{"formula": "undercoordinated In with one dangling bond, two bonds to P and one to O near the interface of Al2O3-capped, In-terminated InP(001)", "case": "0.4 Å into the InP from interface 2, the lower cation-terminated (001) face of InP against Al2O3, total charge 0, reaction: In-H → bare In + H in a nearby bond", "xc": "r2SCAN + harmonic transition-state theory", "remark": "one path at one site in one model; the bonds that change differ from those named; the products have a lower arrangement; only H's modes are counted; no tunnelling; not checked against measurements", "deuterium kinetic isotope effect (kH/kD) for the backward reaction at 125 °C": 2.4, "deuterium kinetic isotope effect (kH/kD) for the backward reaction at 400 °C": 1.8}
{"formula": "bare Cu(111)", "case": "inhibitor layer of hexanethiol (bound by HexSH → C6H13S* + ½ H2), 1.48 nm² cell", "xc": "r2SCAN+rVV10", "remark": "this method missed its lab check on layers' densities and losses", "mean reaction energy of the molecules added between 4 and 4.7 per nm² [eV]": -1.47, "mean reaction energy of the molecules added between 4.7 and 5.4 per nm² [eV]": -1.43, "mean reaction energy of the molecules added between 5.4 and 6.1 per nm² [eV]": -2.08, "mean reaction energy of the molecules added between 6.1 and 6.7 per nm² [eV]": 1.97}
{"formula": "gas-phase conversion of RhCl(CO)2 to Rh(SiCl3)(CO)2 via silylation by Si2Cl6 with release of SiCl4", "xc": "r2SCAN-D4//ωB97X-D3(BJ)", "remark": "not checked against measurements", "TS enthalpy at 298 K relative to separated reactants (singlet pathway, step 2 of 2) [kJ mol⁻¹]": -79.6}
{"formula": "amorphous Ta2O5 with 4.7×10¹⁴ OH/cm²", "case": "reaction O-[C4H12NSi]* + HfCl4 → O-HfCl3* + [C4H12NSi]Cl at a full inhibitor layer of bis(dimethylamino)dimethylsilane (bound by SiMe2(NMe2)2 + H* → SiC4H12N* + C2H7N; 3.1 per nm²), less one molecule per cell,, lateral cell area 1.27 nm², under 10 Pa of gas", "xc": "transition-state theory on ωB97M-V//r2SCAN+rVV10", "remark": "not checked against measurements; one patch of a glass that a learned potential made; other bonds change too; the slab has a lower form; with estimated vibrations", "log10(r_net / s⁻¹) per site at 150 °C, competing reactions neglected": -6.5, "log10(r_net / s⁻¹) per site at 250 °C, competing reactions neglected": -5.4, "log10(r_net / s⁻¹) per site at 350 °C, competing reactions neglected": -4.7}
{"formula": "anatase TiO2(001) with a terminal hydroxyl coverage of 4.7 OH/nm²", "case": "reaction (O)2TiCl2* + H2O → (O)2TiCl(OH)* + HCl (co-reactant's ligand exchange; following O-H* + TiCl4 → O-TiCl3* + HCl and then O-H* + O-TiCl3* → (O)2TiCl2* + HCl; the grafted Ti is bonded to two O of the surface), surface cell area 1.28 nm²", "xc": "transition-state theory on RPBE//r2SCAN+rVV10", "remark": "r2SCAN+rVV10 missed its lab check on barriers; the products lie above the transition state", "decadic logarithm of the rate per available site in 1/s, from the gas phase over the barrier, at 1 Torr and 100 °C": -1.7, "decadic logarithm of the rate per available site in 1/s, from the gas phase over the barrier, at 1 Torr and 200 °C": -1.1, "decadic logarithm of the rate per available site in 1/s, from the gas phase over the barrier, at 1 Torr and 300 °C": -0.7, "decadic logarithm of the rate per available site in 1/s, from the gas phase over the barrier, at 1 Torr and 400 °C": -0.4}
{"formula": "Mo/N-terminated β-Mo2N(001) with adsorbed CH2CHCCH", "xc": "rev-vdW-DF2", "remark": "the program warned about an electronic state", "minimum adsorbate–surface C–Mo distance [Å]": 2.12, "largest C-H bond length inside the adsorbate [Å]": 1.11, "max. C-C bond length (adsorbate) [Å]": 1.45}
{"formula": "B/P co-doped amorphous silica (3 B and 2 P per 14 Si, Si28B6P4O75 supercell)", "case": "one Kr atom, at the minimum-energy site of one simulation cell, centre 2.98 Å from the closest atom of the guest-free glass, closest contact Kr···O = 3.12 Å", "xc": "rev-vdW-DF2 on r2SCAN+rVV10 geometries", "remark": "not checked against measurements; the glass is a bond-switching model", "dissolution energy (referenced to the free gas, negative if favorable) [eV]": -0.16}
{"formula": "Ru(acac)3 on hydroxylated α-Al2O3(0001) (15.3 bridging OH/nm²)", "case": "molecular adsorption, coverage 0.73 nm⁻²", "xc": "rev-vdW-DF2//r2SCAN+rVV10", "remark": "not checked against measurements", "binding energy to the surface (negative if bound) [eV]": -0.85}
{"formula": "CHNH2* → NH2* + CH* reaction on silicon-terminated PtSi(011) (axes b < a < c)", "xc": "harmonic transition-state theory on rev-vdW-DF2", "remark": "this method missed its lab check on barriers", "log₁₀ of the forward rate constant kf (s⁻¹) at 200 °C": 0.2, "log₁₀ of the forward rate constant kf (s⁻¹) at 300 °C": 2.3, "log₁₀ of the forward rate constant kf (s⁻¹) at 400 °C": 3.8}
{"formula": "one rhodium atom on an unsupported, defect-free monolayer of 1H-MoSe2", "xc": "r2SCAN+rVV10", "remark": "not checked against measurements", "out-of-plane migration barrier through the layer from the landing site [eV]": 1.99}
{"formula": "bond scission of adsorbed CH2CHCHC that gives CHCHCHC* and H* on nickel (111)", "xc": "RPBE//rev-vdW-DF2", "transition-state energy relative to the adsorbed reactant [eV]": 0.76}
{"formula": "gas-phase reaction SeHCl → SeH + Cl", "xc": "PBE0-D3(BJ)", "Se-Cl internuclear distance to the outgoing ligand in the undissociated reactant [Å]": 2.159, "summed Wiberg-Mayer bond order to the departing ligand": 0.96, "relaxed force constant of the breaking bond [N/m]": 267, "total Bader charge of the departing ligand in the reactant complex [e]": -0.34, "vertical electronic dissociation energy (unrelaxed fragments) [kJ mol⁻¹]": 270}
{"formula": "amorphous indium gallium zinc oxide with an atomic ratio of In:Ga:Zn = 4:2:3", "case": "O atom (bonded to 1 Ga and 2 Zn; 3.41 Å from the defect) at an O vacancy holding two H (charge +2; as one H on metal and a hydroxyl; the missing O was bonded to 3 In; nearest metals In at 2.1 Å, In at 2.5 Å, Zn at 2.8 Å, In at 2.9 Å and Zn at 3.4 Å)", "xc": "r2SCAN", "remark": "such values missed their lab check; a learned potential made the glass", "C_Q(¹⁷O) [MHz]": 4.35, "asymmetry ηQ of the quadrupole coupling tensor": 0.88}
{"formula": "Si0.5Ge0.5(100)-2×1 capped with one H per dimer atom", "case": "etch step (*Ge)2(*SiH)GeH + H2O(g) + H2O(g) → (*Ge)2(*SiH)Ge(OH) + H2(g) + H2O(g) (H2O replacing H, with a second H2O as the proton's relay), surface unit cell of 1.22 nm²", "xc": "ωB97M-V//r2SCAN+rVV10 with a CCSD(T) cluster correction", "remark": "not checked against measurements; one random arrangement of the alloy", "ΔEco-ads of the two molecules prior to reaction (negative means binding) [eV]": -0.64, "E_rxn, isolated reactants to isolated products [eV]": 0.10, "energy change from the separated reactants to the products as adsorbed, desorption not included [eV]": -0.49, "total desorption energy of both volatile products [eV]": 0.58}
{"formula": "isolated system of one neutral cobalt atom and one neutral copper atom", "case": "lowest-energy state found, separate α and β spatial orbitals", "xc": "scalar-relativistic PBE0", "remark": "unlike r2SCAN's", "net number of unpaired electrons at 0.5 Å": 0.00, "net number of unpaired electrons at 0.9 Å": 0.00}
{"formula": "a bilayer of WSSe (S-W-Se from the bottom) on MoSe2 in AbA BcB stacking", "case": "sites lettered from the bottom, anions in capitals, strained to a common lattice", "xc": "optB86b-vdW", "remark": "not checked against measurements", "electrostatic potential difference (vacuum above minus vacuum below) [mV]": 600.4, "interlayer C-mode frequency (rigid-layer approximation) [cm⁻¹]": 17.6, "rigid-layer breathing mode frequency [cm⁻¹]": 28.4}